ClFRb [I4/mmm] by PBEsol+D3(BJ) => mean electron mass 1.53 electron masses
cesium potassium mercury selenide (CsKHgSe$_{2}$) [I-4m2] by r²SCAN0 => computed band gap 1.67 eV
gold bismuth oxide (AuBiO$_{2}$) [C2/m] by revPBE0 => computed smallest direct gap 3.519 eV
aluminum germanide (Al$_{5}$Ge) [Cmmm] by HSE => computed band gap 0.00 eV
BeCd$_{3}$Se$_{3}$Te [R3m] by HSE => computed band gap 1.85 eV
Zn5S2Te3 [I-4m2] by r²SCAN => static permittivity 10.2
Hf$_{2}$S$_{2}$Se$_{4}$Zr [P-3m1] by r²SCAN+rVV10 => hole mass (harmonic mean over directions) 0.284 m_e
SnPd$_{2}$Cu intermetallic [Fm-3m] by MACE-MPA-0 (machine-learned potential) (remark: without LO-TO splitting) => top optical phonon 153 cm⁻¹
BaY$_{3}$Pd intermetallic [Pm-3m] by PET-OMAD-S (machine-learned potential) => energy of formation -0.19 eV per atom
lead bromide (PbBr$_{3}$) [C2/m], shear strain of +3.38% between the [100] and [010] directions by rev-vdW-DF2 (remark: without LO-TO splitting) => top optical phonon 215 cm⁻¹
ordered ZnSi$_{0.5}$Ge$_{0.5}$N$_{2}$ [Pc] by HSE12s (remark: doubtful: it includes the strain energy of another functional's geometry) => energy of mixing from ZnSiN2 and ZnGeN2 in the Pna21 structure 1.864 meV/atom
rubidium tin hydride (RbSnH) [Ama2], fixed KSnH cell by PET-OMAD-S (machine-learned potential) (remark: without LO-TO splitting) => top optical phonon 1484 cm⁻¹
Al$_{2}$As$_{2}$InSb [Pm], fixed GaAl$_{2}$As$_{2}$Sb cell by r²SCAN => lowest optical phonon at the zone centre (negative if imaginary) 22.43 cm⁻¹
Sc2YN3 [Cmcm] by r²SCAN => hole mass (harmonic mean over directions) 0.377 m_e
strontium oxide (SrO$_{3}$) [Aea2], P = 15 GPa by HSE06+BSE => binding energy of the lowest direct exciton 2.165 eV
rubidium silver aluminum fluoride (RbAgAlF$_{6}$) [C2] by SevenNet-l3i5 (machine-learned potential) (remark: doubtful) => volume 17.9 Å³ per atom
ordered Pb$_{2}$CdSe$_{2.5}$S$_{0.5}$ [C2/m] by r²SCAN => mean distance from S to its 6 nearest neighbours 2.946 Å, mean distance from Se to its 6 nearest neighbours 3.011 Å
AgCu$_{3}$ intermetallic [Pmmm] by GGA-PBEsol => density of states within about 0.2 eV of the Fermi level 0.280 states/eV per atom, mean Fermi velocity 10.41 10⁵ m/s, shear modulus (Hill average) 42.66 GPa, Young's modulus (Hill average) 116.8 GPa, Poisson's ratio (Hill average) 0.369, longitudinal speed of sound in a polycrystal 4.597 km/s
ReWSe3Te [P3m1] by HSE06+D3(BJ) => volume 19.5 Å³ per atom
Ag$_{2}$Al$_{3}$ intermetallic [I4/mmm] by HISS => density of states within about 0.2 eV of the Fermi level 0.213 states/eV per atom
niobium palladium germanide (NbPdGe) [P-6m2], fixed HfPdGe cell by HSE => computed band gap 0.00 eV
titanium aluminum carbide (Ti$_{6}$Al$_{2}$C) [P-62m] by DFT-LDA => density of states within about 0.2 eV of the Fermi level 0.795 states/eV per atom
La$_{3}$Zn$_{2}$Ga intermetallic [P4/mmm], -0.75% (100) biaxial strain by r²SCAN => volume 26.4 Å³ per atom
rubidium hydrosulfide (RbHS) [P2$_{1}$/m] by DD-RSH-CAM => computed smallest direct gap 5.922 eV
ordered Ti$_{2}$BiSb$_{0.5}$As$_{2.5}$ [Pm] by HSE => density of states within about 0.4 eV of the Fermi level 0.202 states/eV per atom, energy of mixing from Ti2BiSb3 and Ti2BiAs3 in the Fmm2 structure 7.423 meV/atom
InAlO3 [R3m], -2.4% biaxial strain in the (11-20) plane by r²SCAN => lattice constant c 17.51 Å, density 5.927 g/cm³, mean distance to the nearest neighbour 1.904 Å, shortest distance from O to its first shell of neighbours 1.844 Å, longest distance from O to its first shell of neighbours 1.882 Å, strain normal to the (11-20) plane 2.505 %
LaYInZn intermetallic [F-43m] by HSE => lowest optical phonon at the zone centre (negative if imaginary) 98.61 cm⁻¹
vanadium niobium nitride (VNb$_{5}$N$_{3}$) [Cm] by r²SCAN => volume 13.0 Å³ per atom
ordered CdS$_{0.25}$Se$_{0.5}$Te$_{0.25}$ [P-4m2] by PBEsol+D3(BJ)-ATM => computed band gap 0.48 eV
Ga2SeS [Cm] by rev-vdW-DF2 => energy of formation -0.58 eV per atom
MgZnAl intermetallic [I4mm] by PET-MAD-S 1.6 (machine-learned potential) => bulk modulus 58 GPa
CsHfLi$_{2}$RbSe$_{4}$ [P2] by r²SCAN => energy of formation -1.53 eV per atom